Calculated properties

formula & system & functional & remark & shortest Ti–Si bond [Å] & d$_{max}$(Ti–Si) [Å] & bond length between surface Ti and adsorbate Cl [Å] \\
\hline
clean C54 TiSi$_2$(001) surface & surface Ti atom (bonded to 8 Si, and to Cl of the adsorbate; 0.1 Å above the adsorbate-free surface's top heavy atom; one of 4 alike) beside reacted GeCl4 (split into Ge (on Si) and 4 × Cl (on Ti)), coverage 0.64 × 10¹⁴ cm⁻² & r2SCAN+rVV10 & the thin slab distorts; the surface is metastable, as it has a lower form; other products may be lower & 2.60 & 2.82 & 2.26 \\